At the r²SCAN level, Zr3Tc in Immm shows an elastic shear modulus of 58 GPa and a tensile modulus of 149 GPa.
According to r2SCAN+rVV10, BaCdS2 in Pnma has an elastic shear modulus of 23 GPa and a tensile modulus of 60 GPa.
According to r2SCAN+rVV10, SrAgSF in P4/nmm has an elastic shear modulus of 34 GPa and a tensile modulus of 87 GPa.
At the r²SCAN level, RhCrTi2 in P4/mmm, no. 123 (no spin) shows an elastic shear modulus of 78.5 GPa and a tensile modulus of 208 GPa.
At the r²SCAN level, WCrB in Pnma shows an elastic shear modulus of 194 GPa and a tensile modulus of 488 GPa.
At the r²SCAN level, Ta2Cu3Tl3S8 in C2, no. 5 shows an elastic shear modulus of 10 GPa and a tensile modulus of 25 GPa.
According to r2SCAN+rVV10, In2TaTi3 in P4/mmm, no. 123 has an elastic shear modulus of 56 GPa and a tensile modulus of 145 GPa.
According to r²SCAN, Al5Ca in P6/mmm, no. 191 has an elastic shear modulus of 32 GPa and a tensile modulus of 83 GPa.
At the r²SCAN level, Cu3GeS4 in I-42m, no. 121 shows an elastic shear modulus of 34 GPa and a tensile modulus of 90 GPa.
At the r²SCAN level, Cd4Au2Mg5 in Pbam, no. 55 shows an elastic shear modulus of 27 GPa and a tensile modulus of 71 GPa.
According to r²SCAN, ZnCo2Zr2 in P4/mbm, no. 127 has an elastic shear modulus of 54 GPa and a tensile modulus of 141 GPa.
At the GGA-PBEsol level, Fe2ThSiC in Cmcm, no. 63 shows an elastic shear modulus of 94 GPa and a tensile modulus of 243 GPa.
According to r²SCAN, YIrSi in Pnma has an elastic shear modulus of 81 GPa and a tensile modulus of 205 GPa.
According to r²SCAN, AlW2 in P42/mnm, no. 136 has an elastic shear modulus of 132 GPa and a tensile modulus of 337 GPa.
According to r²SCAN, Fe3ScSi2 in Pmmn, no. 59 has an elastic shear modulus of 73 GPa and a tensile modulus of 187 GPa.
According to r2SCAN+rVV10, Ba2Ni2Ga in P-3m1 has an elastic shear modulus of 9 GPa and a tensile modulus of 25 GPa.